DFT results

We ran r2SCAN+U on CoAgF5 (C2/c, monoclinic) (at T = 300 K) and found that its frequency below which heat is carried in 100 nm grains (50%) is 70 cm-1 and its frequency below which heat is carried in 100 nm grains (90%) is 348 cm-1.
We ran r²SCAN on WYB4 (Pbam, orthorhombic) (at T = 600 K) and found that its frequency below which heat is carried in 100 nm grains (50%) is 116 cm-1 and its frequency below which heat is carried in 100 nm grains (90%) is 421 cm-1.
We ran r²SCAN on MnCu4Si2S7 (C2, monoclinic) (at T = 600 K) and found that its frequency below which heat is carried in 100 nm grains (50%) is 41 cm-1 and its frequency below which heat is carried in 100 nm grains (90%) is 63 cm-1.
When A-type Y2O3 (at T = 600 K) is calculated with r²SCAN, the frequency below which heat is carried in 100 nm grains (50%) is 108 cm-1 and the frequency below which heat is carried in 100 nm grains (90%) is 400 cm-1.
We ran r²SCAN on GaGdGe2O7 (P21/c, monoclinic) (at T = 600 K) and found that its frequency below which heat is carried in 100 nm grains (50%) is 60 cm-1 and its frequency below which heat is carried in 100 nm grains (90%) is 181 cm-1.
We ran r2SCAN+rVV10 on In2Zn2S5 (R3m, rhombohedral) (at T = 300 K) and found that its frequency below which heat is carried in 100 nm grains (50%) is 67 cm-1 and its frequency below which heat is carried in 100 nm grains (90%) is 116 cm-1.
We ran r2SCAN+rVV10 on VTe (P4/nmm, tetragonal) (at T = 300 K) and found that its frequency below which heat is carried in 100 nm grains (50%) is 59 cm-1 and its frequency below which heat is carried in 100 nm grains (90%) is 241 cm-1.
We ran r²SCAN on LiMgAsO4 (Pnma) (at 300 K) and found that its frequency below which heat is carried in 100 nm grains (50%) is 79 cm-1 and its frequency below which heat is carried in 100 nm grains (90%) is 209 cm-1.
We ran r2SCAN+rVV10 on 1T-PtS2 (P-3m1) (at 600 K) and found that its frequency below which heat is carried in 100 nm grains (50%) is 95 cm-1 and its frequency below which heat is carried in 100 nm grains (90%) is 154 cm-1.
We ran r²SCAN on pyrochlore-type In2Pd2O7 (at T = 300 K) and found that its frequency below which heat is carried in 100 nm grains (50%) is 89 cm-1 and its frequency below which heat is carried in 100 nm grains (90%) is 263 cm-1.
When Al2BaTeO6 (C2/c, monoclinic) (at T = 600 K) is calculated with r²SCAN, the frequency below which heat is carried in 100 nm grains (50%) is 63 cm-1 and the frequency below which heat is carried in 100 nm grains (90%) is 345 cm-1.
We ran r²SCAN on RhYCa3O6 (R-3c, rhombohedral) (at T = 300 K) and found that its frequency below which heat is carried in 100 nm grains (50%) is 92 cm-1 and its frequency below which heat is carried in 100 nm grains (90%) is 277 cm-1.
We ran r2SCAN+U on TaCrMn2O6 (R3, rhombohedral) (at T = 300 K) and found that its frequency below which heat is carried in 100 nm grains (50%) is 71 cm-1 and its frequency below which heat is carried in 100 nm grains (90%) is 236 cm-1.
We ran r2SCAN+U on MnHfAs2O8 (I-4m2, tetragonal) (at T = 600 K) and found that its frequency below which heat is carried in 100 nm grains (50%) is 82 cm-1 and its frequency below which heat is carried in 100 nm grains (90%) is 231 cm-1.
When ScYO2Se (P21/m, monoclinic) (at T = 300 K) is calculated with r²SCAN, the frequency below which heat is carried in 100 nm grains (50%) is 93 cm-1 and the frequency below which heat is carried in 100 nm grains (90%) is 355 cm-1.
When TbAl3(BO3)4 (R32) (at 300 K) is calculated with r²SCAN, the frequency below which heat is carried in 100 nm grains (50%) is 138 cm-1 and the frequency below which heat is carried in 100 nm grains (90%) is 324 cm-1.
When KCrS2 (R-3m) (at 600 K) is calculated with r²SCAN, the frequency below which heat is carried in 100 nm grains (50%) is 104 cm-1 and the frequency below which heat is carried in 100 nm grains (90%) is 222 cm-1.
When PdCoZnO4 (Imma, orthorhombic) (at T = 300 K) is calculated with r2SCAN+U, the frequency below which heat is carried in 100 nm grains (50%) is 90 cm-1 and the frequency below which heat is carried in 100 nm grains (90%) is 238 cm-1.
When MoVGa2O6 (C2/c, monoclinic) (at T = 600 K) is calculated with r2SCAN+U, the frequency below which heat is carried in 100 nm grains (50%) is 79 cm-1 and the frequency below which heat is carried in 100 nm grains (90%) is 244 cm-1.
When IrP2O7 (P-1, triclinic) (at T = 600 K) is calculated with r²SCAN, the frequency below which heat is carried in 100 nm grains (50%) is 69 cm-1 and the frequency below which heat is carried in 100 nm grains (90%) is 215 cm-1.
When InGaAl2O6 (C2/c) (at 300 K) is calculated with r²SCAN, the frequency below which heat is carried in 100 nm grains (50%) is 90 cm-1 and the frequency below which heat is carried in 100 nm grains (90%) is 343 cm-1.
We ran r2SCAN+rVV10 on ZnBaCl4 (Pbcn, orthorhombic) (at T = 300 K) and found that its frequency below which heat is carried in 100 nm grains (50%) is 33 cm-1 and its frequency below which heat is carried in 100 nm grains (90%) is 99 cm-1.
When T′-phase CuPr2O4 (at T = 300 K) is calculated with r²SCAN, the frequency below which heat is carried in 100 nm grains (50%) is 113 cm-1 and the frequency below which heat is carried in 100 nm grains (90%) is 411 cm-1.
When NiLaIO6 (P312, trigonal) (at T = 600 K) is calculated with r²SCAN, the frequency below which heat is carried in 100 nm grains (50%) is 72 cm-1 and the frequency below which heat is carried in 100 nm grains (90%) is 248 cm-1.
When BaFe2P2O8 (P1, triclinic) (at T = 600 K) is calculated with r2SCAN+U, the frequency below which heat is carried in 100 nm grains (50%) is 79 cm-1 and the frequency below which heat is carried in 100 nm grains (90%) is 510 cm-1.
When norrishite (K0.5Li0.5MnSi2O6) (at T = 600 K) is calculated with r2SCAN+U, the frequency below which heat is carried in 100 nm grains (50%) is 146 cm-1 and the frequency below which heat is carried in 100 nm grains (90%) is 473 cm-1.
When Pb2GeSe4O12 (P21/c, monoclinic) (at T = 600 K) is calculated with r²SCAN, the frequency below which heat is carried in 100 nm grains (50%) is 33 cm-1 and the frequency below which heat is carried in 100 nm grains (90%) is 277 cm-1.
We ran r2SCAN+U on Fe3MnO5 (Cmcm, orthorhombic) (at T = 300 K) and found that its frequency below which heat is carried in 100 nm grains (50%) is 108 cm-1 and its frequency below which heat is carried in 100 nm grains (90%) is 290 cm-1.
When ZnBeSe2 (Pna21) (at 600 K) is calculated with r²SCAN, the frequency below which heat is carried in 100 nm grains (50%) is 62 cm-1 and the frequency below which heat is carried in 100 nm grains (90%) is 165 cm-1.
When Zn2AgBO4 (I-42m, tetragonal) (at T = 300 K) is calculated with r²SCAN, the frequency below which heat is carried in 100 nm grains (50%) is 79 cm-1 and the frequency below which heat is carried in 100 nm grains (90%) is 204 cm-1.
When Ti5Ge4 (Pnma, orthorhombic) (at T = 600 K) is calculated with r²SCAN, the frequency below which heat is carried in 100 nm grains (50%) is 78 cm-1 and the frequency below which heat is carried in 100 nm grains (90%) is 171 cm-1.
We ran r2SCAN+rVV10 on ordered Rb1.5Na0.5ThS3 (C2/m, monoclinic) (at T = 300 K) and found that its frequency below which heat is carried in 100 nm grains (50%) is 43 cm-1 and its frequency below which heat is carried in 100 nm grains (90%) is 100 cm-1.